1. Pm-3m Cu3Au(110) on F-43m YNiSb(110): r2SCAN+rVV10 shortest interatomic distance across the interface 2.57 angstrom, interface dipole 1.21 eV
2. cubic Bi₄Ge₃O₁₂(100)/cubic MgIn₂S₄(100) junction: r2SCAN+rVV10 with HSE06 band edges valence band discontinuity ΔEv (positive if higher in Bi₄Ge₃O₁₂) -0.48 eV
3. monoclinic HfS₃(001) deposited on tetragonal CdZnTe₂(112) [zincblende (110)]: r2SCAN+rVV10 work of separation (WoS) 0.22 J m-2, shortest interatomic distance across the interface 3.68 angstrom, interface dipole -0.08 eV
4. Fm-3m Pt(111) on P-3m1 SrMg2As2(0001): r2SCAN+rVV10 with HSE06 band edges (remark: this method failed a lab check: a barrier's change between two metals on one substrate) n-type Schottky barrier height 0.95 eV, p-type Schottky barrier height 0.91 eV